| formula | symmetry | case | method | remark | result | measured |
|---|---|---|---|---|---|---|
| Pb2SSe | P4/nmm | - | PET-OMAD-S (machine-learned potential) | - | volume 27.1 Å³/atom | - |
| Sc3GaN4 | I4/mmm | (100) surface, 4.5 Å film | DFT (LDA) | - | electron affinity 2.97 eV | - |
| Sn2Ge3SeTe4(010) slab | Cm | 8.5 Å thick film | DFT-HSE06 | doubtful: the k-mesh, or the interpolation on it, may be too coarse | electron affinity 3.82 eV | - |
| MgGaAlO4(11-20) slab | R3m | 4.8 Å thick film | DFT-PBE | - | ionization energy 6.44 eV | - |
| Ta2NbCN2 | Amm2 | (010) surface, 4.6 Å film | DFT (LDA) | - | density of states within about 0.2 eV of the Fermi level 0.982 states/eV per atom | - |
| GeSi3C3Sn | P3m1 | neutral Si monovacancy (V_Si) (site 3 of 3), 32-atom supercell, elemental reference states | PET-OMAD-S (machine-learned potential) | - | formation energy 5.13 eV | - |
| GaBP2 | R3m | neutral P monovacancy (V_P) (next to 3 B and 1 Ga), biaxially strained by +1% in the (0001) plane ({111} in cubic notation), cell of 28 atoms, elemental reference states | SevenNet-0 (machine-learned potential) | - | formation energy 2.15 eV | - |
| PbAl3 | Pm-3m | - | DFT-PBEsol | - | volume 20.7 Å³/atom | - |
| SrTlI3 | Cmcm | - | AM05 | - | theoretical band gap 3.36 eV | - |
| InCo2Zr2(100) slab | P4/mbm | 3.5 Å thick film | DFT-PBEsol | - | surface energy 1.89 J/m2 | - |
| NbMoSe4 | P-6m2 | - | rev-vdW-DF2 | - | density of states within about 0.4 eV of the Fermi level 0.398 states/eV per atom | - |
| MoSeTe | Pm | nanosheet, 2 ML | DFT (LDA) | - | density of states within about 0.2 eV of the Fermi level 0.314 states/eV per atom | - |
| NiNbSi | F-43m | substitutional Fe impurity at the Nb site (Fe_Nb), site fraction 1/8 | MACE-MPA-0 (machine-learned potential) | - | substitution energy 1.03 eV | - |
| Sc5GaN6 | Pm | neutral N monovacancy (V_N) (site 5 of 6), 24 atoms/cell | DFT-r2SCAN | - | mean outward shift of the defect site's first shell of neighbours 0.068 Å; largest shift of a host atom 0.296 Å | - |
| brucite H2MgO2 | - | - | PBE+D3(BJ) | - | lattice constant a 3.149 Å; lattice constant c 4.590 Å; density 2.457 g/cm³; mean distance to the nearest neighbour 1.196 Å; mean distance from Mg to its 6 nearest neighbours 2.095 Å | a = 3.147, c = 4.769 Å (brucite), density 2.4 g/cm³ (brucite) |
| Mo3WS8 | Pmm2 | substitutional Re impurity at the Mo site (Re_Mo) (site 3 of 3), site fraction 1/6 | PBE+D3(BJ) | - | substitution energy 1.90 eV | - |